With optB88-vdW//rev-vdW-DF2, we obtain for CH3C* → CH3* + C* on Ru(10-15) (remark: not checked against measurements) a reaction energy with each species adsorbed separately of -0.04 eV.
Calculations on Zn in an interstitial position (Zn_i) in silicon (electrically neutral) with DFT (r2SCAN) yield a direction-independent on-site spring constant k of zinc of 6.0 eV/Å².
Calculations on a substitutional Br impurity at the Ge site (BrGe) in zinc-blende Ge0.5Si0.5 (ordered host, 1×10²⁰ defects per cm³ in charge state +1, at 300 K, within the RTA, excluding free-carrier scattering) with PBEsol (partly with r2SCAN force constants) + T-matrix and Boltzmann transport (remark: the same calculation in r2SCAN missed its lab check on dopants that give free carriers; rough, as its electronic state depends on the k-points; the real, disordered material conducts heat much less well) yield a phonon frequency at 50% cumulative lattice thermal conductivity of 1.1 THz and a phonon mean free path at 50% cumulative thermal conductivity of 930 nm.
With DFT (PBEsol), we obtain for polar orthorhombic (Pca21) ZrO2 with Ca on 3.12% of the cation sites, compensating vacancies on 1.56% of the O sites and uncompensated vacancies on 1.56% of the O sites (stress-free, one quasi-random Zr31CaO62 cell, single domain, axis 1 the long one and 3 along the polarization as counted from fluorite) (remark: not checked against measurements) a piezoelectric coefficient d33 of -3.0 pm/V, a piezoelectric coefficient d31 of -0.5 pm/V, a piezoelectric coefficient d32 of -3.3 pm/V, a piezoelectric coefficient d15 of -1.8 pm/V, a piezoelectric coefficient d24 of 10.4 pm/V and a d33,f piezo coefficient of a clamped thin film (c-axis direction) of -4.32 pm/V.
With ωB97M-V//PBE0-D3(BJ), we obtain for the gas-phase reaction Ru(dmap)3 + H2O → Ru(OH)(dmap)2 + Hdmap (dmap: 1-dimethylamino-2-propoxo) (remark: not checked against measurements) an enthalpy of reaction at 298 K of 36.9 kJ mol⁻¹, a Gibbs free energy of reaction at 298 K and 1 bar of 12 kJ mol⁻¹, a Gibbs free energy of reaction at 500 K and 1 bar of -3 kJ mol⁻¹ and a Gibbs free energy of reaction at 700 K and 1 bar of -18 kJ mol⁻¹.
With r2SCAN+rVV10, we obtain for the reaction O-[C4H12NSi]* + MoF6 → O-MoF5* + [C4H12NSi]F at a full inhibitor layer of bis(dimethylamino)dimethylsilane (bound by SiMe2(NMe2)2 + H* → SiC4H12N* + C2H7N; 1.8 per nm²) on a-Al2O3 with a surface OH coverage of 7.2 per nm² (1.11 nm² supercell) (remark: not checked against measurements; one patch of a glass that a learned potential made; the slab has a lower form) an adsorbed-product state energy with respect to the isolated reactants of -1.32 eV and a reaction energy between isolated reactants and isolated products of -0.62 eV.
With harmonic transition-state theory on rev-vdW-DF2, we obtain for the reaction Mo(N(CH3)2)2* → Mo(CH3NCH2)(N(CH3)2)* + H* on Mo(111) (remark: this method missed its lab check on barriers) a base-10 logarithm of the forward reaction rate constant in s⁻¹ at 200 °C of 9.4, a base-10 logarithm of the forward reaction rate constant in s⁻¹ at 300 °C of 10.0, a base-10 logarithm of the forward reaction rate constant in s⁻¹ at 400 °C of 10.5 and a lg(k_rev/s⁻¹) at 300 °C, site-normalised, unit coverages of 7.0.
With HSE06 on r2SCAN geometries, we obtain for an O atom (bonded to 1 In and 3 Zn; to 2 In and 2 Zn without the defect; 2.95 Å from the defect) at interstitial H (charge -1; as H on metal; nearest metals Zn at 1.7 Å, Zn at 1.8 Å, Ga at 3.3 Å, In at 3.5 Å and In at 3.6 Å) in low-density a-InGaZnO4 (ρ = 5.24 g/cm³) (remark: such values missed their lab check; a learned potential made the glass; usually not the lowest form at this charge; includes a lasting rearrangement of the glass) a ¹⁷O quadrupole coupling C_Q (eQV_zz/h) of 3.30 MHz.
With DFT (PBEsol), we obtain for the band of the twist of CH2 bonded to C and Si (mixed with the rock of CH3 bonded to C; the higher in wavenumber of 2 such; one mode per cell) at the reacting site after the step O-H* + Si(nPr)(OMe)3 → O-Si(nPr)(OMe)2* + MeOH on α-cristobalite SiO2(101) with a single-silanol density of 4.9 nm⁻² (cell area 1.6 nm²) (remark: not checked against measurements; the product may have lower forms) a surface-normal component of the infrared intensity per cell of 0.0 km/mol.
With DFT (LDA), we obtain for rutile TiO2 with 2 Y for Ti and 1 O vacancy in 8 formula units (lowest arrangement found, (101) film clamped to the lattice of SnO2, space group P1, the ideal rutile cell's axes, single domain at 0 K and fixed strain) (remark: the same calculation in r2SCAN+rVV10 missed its lab check; undoped rutile TiO2 comes out much too soft) a relative permittivity normal to the film between −1 and +1 MV/cm of 35.3, a field-induced polarization perpendicular to the film at 1 MV/cm, for the stiffer field polarity of 3.03 μC/cm² and an electrostatic energy density stored at 1 MV/cm in the dielectrically stiffer direction along the film normal of 1.51 J/cm³.
With DFT (r2SCAN), we obtain for an O atom (bonded to 2 In and 2 Zn; 3.89 Å from the defect) at an O vacancy (charge 0; the missing O was bonded to 1 Ga and 3 Zn; nearest metals Zn at 1.5 Å, Zn at 1.6 Å, Zn at 1.9 Å, Ga at 2.6 Å and Zn at 3.1 Å) in amorphous phase of In-Ga-Zn-O with 1:3:6 cation stoichiometry (remark: not checked against measurements; a learned potential made the glass; includes a lasting rearrangement of the glass; with the core hole its sign may differ) an O 1s binding energy shift in the initial-state approximation, relative to the O mean in the pristine film of -0.20 eV and an O 1s binding energy shift without final-state effects, relative to the same atom in the absence of the defect of -0.03 eV.
With HSE06 on r2SCAN geometries, we obtain for an In atom (bonded to 6 O; 3.64 Å from the defect) at an O vacancy holding one H (charge -1; as H on metal; the missing O was bonded to 3 In and 1 Zn; nearest metals In at 1.7 Å, Zn at 2.0 Å, Zn at 2.2 Å, Zn at 2.7 Å and Zn at 3.0 Å) in non-crystalline In-Zn oxide of metal composition In:Zn = 1:3 (remark: such values missed their lab check, which had only other elements; a learned potential made the glass; it may ionize in a larger cell; metals trap two of the electrons, and in HSE06 such forms are almost never as stable as charge +1) a C_Q (e²qQ/h) of ¹¹⁵In of 320 MHz.
Calculations on Al on Zr's site in amorphous Ru50Zr50 (mean over sites) with DFT (r2SCAN) (remark: not checked against measurements; a learned potential made the glass; only 1 site gave a value; sites were chosen for an easy hop of the host's atom) yield an E_bind to an adjacent Zr vacancy (> 0 for attraction) of -0.01 eV and a vacancy exchange barrier with a neighboring Zr vacancy of 0.31 eV.
Calculations on the reaction OH* + BuPO3H2 → O2P(OH)Bu* + H2O (BuPO3H2 = butylphosphonic acid) on TiN(111) terminated by a full O overlayer where the next N plane would sit, with one H per three O (0.93 nm² slab cell, gas phase at 10 Pa) with transition-state theory on rev-vdW-DF2//r2SCAN+rVV10 (remark: this method missed its lab check on sticking probabilities; from a constrained structure, not a true saddle; with estimated vibrations) yield an Arrhenius activation energy of the surface reaction starting from the adsorbed state at 250 °C of 2.51 eV, a log10 k_fwd (k_fwd in s⁻¹, adsorbed reactant) at 250 °C of -12.9 and a log10 of the fraction of impinging molecules that react at 250 °C of -18.3.
Calculations on hexagonal YPdZn [P-62m, No. 189] (DFT-r2SCAN optimised crystal structure) with DFT (r2SCAN) yield a resistivity–mean free path product for transport along a, constant-λ approximation of 20.1 ×10⁻¹⁶ Ω m², a ρλ along the c axis at constant λ of 9.09 ×10⁻¹⁶ Ω m² and a ratio λ/⟨σ⟩ of mean free path to direction-averaged conductivity (constant λ) of 14.3 ×10⁻¹⁶ Ω m².
Calculations on RuF5 adsorbate on Ru/Si-terminated RuSi(110) in the CsCl structure with rev-vdW-DF2 (remark: this method missed its lab check; some starts fell apart, so it may be short-lived) yield an adsorption energy E_ads (negative = bound) of -4.15 eV and a formation energy (reference species: Ru(s), HF(g), H2(g)) of 0.25 eV.
Calculations on the reaction 3 Al(CH3CH(CH2)CH3)3(g) + Ti(N(CH3)2)3Cp(g) → Al3Ti(s) + 9 CH3C(CH2)CH3(g) + 3 CH3NCH2(g) + 5/2 C2H4(g) + 7/2 H2(g) with r2SCAN+rVV10//rev-vdW-DF2 (remark: this method missed its lab check, putting depositions too far uphill) yield a ΔE_elec of reaction of 11.59 eV, a Gibbs reaction energy at 200 °C, all gases at 1 bar each of -0.10 eV, a Gibbs reaction energy at 300 °C, all gases at 1 bar each of -2.22 eV and a Gibbs reaction energy at 400 °C, all gases at 1 bar each of -4.34 eV.
Calculations on monoclinic HfO2 of space group P21/c doped with Al (12.5% of cation sites) and Ge (6.25% of cation sites), compensated by vacancies on 3.12% of O sites (zero external stress, random alloy modelled by one Hf26Al4Ge2O62 SQS) with r2SCAN+rVV10 yield a monoclinic angle β of 98.9 deg and a volume per cation of 33.42 Å3.
Calculations on gaseous CFCl (name: chlorofluoromethylene) with B2GP-PLYP-D3(BJ)//ωB97X-D3(BJ) (remark: not checked against measurements) yield an EA_vert of 0.59 eV and a vertical photodetachment energy of the anion of 1.65 eV.
Calculations on O vacancy with 2 added H atoms near the amorphous Al2O3/amorphous In3GaZn2O8 interface (0.4 Å from interface 2 on the amorphous Al2O3 side) with TASK (remark: one site in one model; shallow levels aren't counted; the passivant doesn't stay bonded at the defect; the defect moves or rebonds away from this site; includes a wider rearrangement of the stack; its depth differs with its charge) yield an equilibrium charge state for EF = E_VBM of a-In3GaZn2O8 of 4 e and a stable charge state at the CBM of amorphous In3GaZn2O8 of 2 e.
With harmonic transition-state theory on r2SCAN+rVV10//rev-vdW-DF2, we obtain for cyclo[CH2CH2CH2CH2CH2]* → cyclo[CH2CH2CH2CH2CH]* + H* on the Si-terminated (110) surface of Mo3Si (remark: the same calculation in rev-vdW-DF2 missed its lab check on barriers; the barrier may be too low, as DFT didn't follow the whole path) a base-10 logarithm of the forward reaction rate constant in s⁻¹ at 200 °C of 0.5, a base-10 logarithm of the forward reaction rate constant in s⁻¹ at 300 °C of 2.4, a base-10 logarithm of the forward reaction rate constant in s⁻¹ at 400 °C of 3.7, a lg(k_rev/s⁻¹) at 300 °C, site-normalised, unit coverages of 4.0 and a log₁₀ of the surface reaction probability per collision from the gas phase at 300 °C of -9.3.
With hybrid DFT (HSE06), we obtain for Mg on Ga's site next to a vacancy of N in wurtzite GaN [P63mc] (charge +1, spin 1/2, about Cs symmetry, nucleus: N with 4 Ga at 1.90 to 1.97 Å, 1.9 Å from the atom with the most spin, mean of 2 alike) (remark: this charge is never the stable one) a site-projected net spin of p character (PAW sphere) of 0.020 electrons.
Calculations on a substrate-free HfO2 film 3 cation layers thick, cut parallel to the (011) plane of the antipolar Pbca crystal (indexed with a = 10.0 Å, b = 5.2 Å, c = 5.0 Å, no adsorbates) with r2SCAN on r2SCAN+rVV10 geometries (remark: not checked against measurements) yield a ΔE_bulk of the parent phase relative to the m-phase (P21/c) of 44.1 meV per cation.
With RPBE on rescaled r2SCAN geometries, we obtain for a single F atom inserted into amorphous WN (in one cell, at the highest saddle of the easiest endless path, with nearby atoms W 2.05, N 2.26, N 2.30, W 2.40, W 2.45 Å away, without zero-point energy) (remark: not checked against measurements; for H in metallic glasses such barriers are mostly above the measured ones; a learned potential made the glass) an overall activation barrier per atom for permeation from F2 in the gas phase of 0.80 eV and an Ea,diff of 2.84 eV.
With r2SCAN+rVV10, we obtain for Rh_2 cluster on β-Si3N4(10-10) with 4.5 NH2 and 4.5 NH groups per nm² (most stable configuration found, no reaction with the surface) (remark: this method missed its lab check; may include a change of the surface itself; an atom lies within the surface) an energy per atom relative to the bulk metal of 3.39 eV and an energy released per atom on forming the adsorbed cluster from free gas-phase atoms (positive if exothermic) of 2.40 eV.
With transition-state theory on r2SCAN+rVV10 (no better than guessing on published processes), we obtain for the initial uptake of bis(cyclopentadienyl)ruthenium after the inhibitor aniline (100 Pa; a layer with a one-molecule gap in each cell wherever it stays) on bare Cu(111) against SiOCH (modelled by methylated amorphous SiO2 with 2.8 Si-CH3 and 1.4 OH per nm²) (p_precursor = 10 Pa) (remark: this method missed its lab check on sticking probabilities; first steps on ideal surfaces, not a film's selectivity; one patch of a glass that a learned potential made; the slab may have a lower form; this approach missed its lab check on selectivity; uptake on Cu(111) is rough; uptake on SiOCH is rough) a decadic logarithm of the uptake rate ratio r(Cu(111))/r(SiOCH) at 150 °C of -12.2, a decadic logarithm of the uptake rate ratio r(Cu(111))/r(SiOCH) at 250 °C of -10.6 and a decadic logarithm of the uptake rate ratio r(Cu(111))/r(SiOCH) at 350 °C of 11.1.
Calculations on the Ir(211)-mediated conversion of Ir(acac)(CO)2* to Ir(CO)2* and acac* (acac: acetylacetonate) with rev-vdW-DF2 (remark: the barrier may be too low, as DFT didn't follow the whole path) yield an Ir–O distance in the transition state, breaking bond of 2.85 Å, a ν_imag of the transition state (magnitude, slab frozen) of 42 cm-1, a net QTAIM charge on the adsorbate in the transition state of -0.47 e and a ZPVE correction to the forward barrier height of -0.01 eV.
Calculations on isolated W atom on a suspended pristine 1H-WSe2 monolayer (at its most stable site) with r2SCAN+rVV10 (remark: a lower state that displaces an atom of the sheet isn't counted) yield a perpendicular distance from the mid-plane of the sheet of 0.00 Å, a Bader partial charge of tungsten of 0.96 e, a μ_W (Hirshfeld) of 0.00 μB, a total magnetic moment of 0 μB, a shortest W–Se distance d_min of 2.49 Å and a shortest W–W interatomic distance of 2.54 Å.
With hybrid DFT (HSE06), we obtain for near-interface V_O, a-Al2O3 on bixbyite In2O3(001) (0.0 Å into the bixbyite In2O3 from interface 1, at a site bonded to 1 Al + 2 In, Fermi level at the VBM of bixbyite In2O3, against O2 molecules) (remark: one site in one model; not converged with the cell's size; not checked against measurements) an E_f (q = +2) of -0.35 eV and an E_f (q = 0) of 4.24 eV.
Calculations on GaMe3 adsorbed on a free sheet of graphene (coverage 0.77 per nm², intact) with RPBE-D3//r2SCAN+rVV10 (remark: not checked against measurements) yield an adsorption energy (negative if bound) of -0.48 eV.
With LDA on r2SCAN+rVV10 geometries, we obtain for a self-supporting (112)-cut sheet of tetragonal anatase (I41/amd) TiO2 made up of 10 layers of cations (bare surfaces) (remark: not checked against measurements) a surface formation energy (mean of both faces) of 1.09 J/m2 and an absolute value of the vacuum-level discontinuity across the film of 0.01 eV.
Calculations on an In atom (bonded to 6 O; 3.23 Å from the defect) at interstitial H (charge -1; as H on metal; nearest metals In at 1.9 Å, In at 2.0 Å, In at 2.2 Å, In at 3.2 Å and Zn at 3.3 Å) in non-crystalline In-Zn oxide of metal composition In:Zn = 5:1 with DFT (r2SCAN) (remark: such values missed their lab check, which had only other elements; a learned potential made the glass; usually not the lowest form at this charge) yield a C_Q (e²qQ/h) of ¹¹⁵In of -331 MHz and a η (EFG) of 0.39.